Ge–Cl bond cleavage in Ge(OH)<sub>3</sub>-Cl by HCl in aqueous solution, 1 M pre-complexed etchant, +3 explicit H2O, associative route by ωB97M-V/C-PCM//B3LYP-D4 (remark: this method missed its lab check) => ΔG of the reactant complex vs. separated reactants (25 °C) 20.4 kJ/mol, relative Gibbs energy of the intermediate adduct (25 °C, separated reactants taken as zero) 19.4 kJ/mol, ΔG of the product complex vs. separated reactants (25 °C) 18.6 kJ/mol
wurtzite AlN [P63mc], Li on Al's site, charge 0, spin 1, about Cs symmetry, nucleus: Al with 4 N at 1.87 to 1.91 Å, 1.91 Å from the atom with the most spin by HSE06 (remark: the isotropic part lacks core polarization) => isotropic hyperfine parameter a for ²⁷Al -11.7 MHz, ²⁷Al anisotropic hyperfine constant b (A∥ = a + 2b) 0.66 MHz
zinc-blende GaAs [F-43m], Cu on Ga's site next to interstitial Li, charge -1, C3v symmetry, local vibrational mode: the highest of 2, mainly a stretch of Cu-Li by r2SCAN => ω<sub>harm</sub> 376 cm^-1, harmonic frequency calculated in the 64-atom host supercell with one k-point 380 cm^-1, ω<sub>harm</sub> (⁶Li substituted for ⁷Li at the defect Li) 403 cm^-1
θ-alumina [C2/m], nearest-neighbor V<sub>O</sub>–V<sub>O</sub> pair, charge +1, spin 1/2, on the O site with 3 Al at a mean 1.83 Å and the O site with 3 Al at a mean 1.79 Å, about C1 symmetry, nucleus: Al with 5 O at 1.84 to 1.96 Å, 3.48 Å from the atom with the most spin by PBEsol on HSE06 geometries (remark: this charge is never the stable one; the isotropic part lacks core polarization) => isotropic hyperfine parameter a for ²⁷Al 78.6 MHz, ²⁷Al anisotropic hyperfine constant b (A∥ = a + 2b) 7.37 MHz
amorphous indium gallium zinc oxide with an atomic ratio of In:Ga:Zn = 2:1:3, O atom (bonded to 3 In and 1 Zn; 3.31 Å from the defect) at an O vacancy holding one H (charge -1; as H on metal; the missing O was bonded to 1 In and 2 Zn; nearest metals Zn at 1.2 Å, In at 1.8 Å, Zn at 2.0 Å, Zn at 3.2 Å and Zn at 3.3 Å) by HSE06 on r2SCAN geometries (remark: such values missed their lab check; a learned potential made the glass; it may ionize in a larger cell; metals trap two of the electrons, and in HSE06 such forms are almost never as stable as charge +1) => C_Q (e²qQ/h) of ¹⁷O -3.77 MHz
α-gallium nitride, Na<sub>Ga</sub>, charge -1, Cs but nearly C3v symmetry, local vibrational mode: the 2nd highest of 8, mostly of atoms other than the defect's Na by HSE06 at r2SCAN's lattice (remark: may lie within the host's longitudinal optical band) => ω<sub>harm</sub> 766 cm^-1
the aqueous reaction H2O2 + Si(OH)2(OSiH3)2 → H2O + Si(OH)(OOH)(OSiH3)2, undissociated molecules at 1 mol/L in pure water, no explicit solvent by r2SCAN-D4/SMD//B3LYP-D4 (remark: checked against only a few measurements) => Gibbs free energy change for the reaction at 25 °C 23.4 kJ/mol
reaction MoO2(acac)2* + H* → MoO2(acac)* + Hacac* on Mo(321), Hacac: acetylacetone (enol), acac: acetylacetonate by rev-vdW-DF2 (remark: this method puts whole depositions too far uphill) => reaction energy with each species adsorbed separately -0.64 eV
a Ga vacancy with added 3 H near the interface of Al2O3 on GaN(0001), 3.4 Å into the GaN from interface 1, the Ga face, (0001), of GaN against Al2O3 by HSE06 (remark: one site in one model) => M<sub>tot</sub> (spin) for charge state +1 1 μ_B, largest Hirshfeld atomic magnetic moment, on N, in charge state +1 0.74 μ_B
reaction CH<sub>3</sub>CH<sub>2</sub>I* → C<sub>2</sub>H<sub>5</sub>* + I* on Ru(0001) precovered with 2.9 TMM per nm², 1.02 nm² cell, tmm: trimethylenemethane by rev-vdW-DF2 => d(C–I) at the transition state for the bond being cleaved 2.74 Å, absolute value of the transition-state imaginary frequency, frozen slab 223 cm^-1, q<sub>Bader</sub>(ads) at the TS -0.15 e, ΔZPE‡ (forward) -0.07 eV
amorphous Ga-Zn oxide (Ga:Zn = 1:1), O atom (bonded to 3 Ga; 3.54 Å from the defect) at an O vacancy (charge +2; the missing O was bonded to 2 Ga and 1 Zn; nearest metals Ga at 1.8 Å, Zn at 2.5 Å, Ga at 2.6 Å, Ga at 2.7 Å and Ga at 3.4 Å) by LAK on r2SCAN geometries (remark: such values missed their lab check; a learned potential made the glass; includes a lasting rearrangement of the glass) => C_Q (e²qQ/h) of ¹⁷O 4.77 MHz
vacancy-compensated Ba-doped Pca2₁ Hf<sub>0.75</sub>Zr<sub>0.25</sub>O<sub>2</sub>, Ba on 6.25% of cation sites and vacancies on 3.12% of O sites, unstressed, disorder represented by a single Hf<sub>23</sub>Zr<sub>7</sub>Ba<sub>2</sub>O<sub>62</sub> quasirandom cell by r2SCAN+rVV10 => average transverse effective charge Z*<sub>T</sub> of Ba 2.85 e, average transverse effective charge Z*<sub>T</sub> of Hf 5.19 e, average transverse effective charge Z*<sub>T</sub> of Zr 5.23 e, average transverse effective charge Z*<sub>T</sub> of O -2.61 e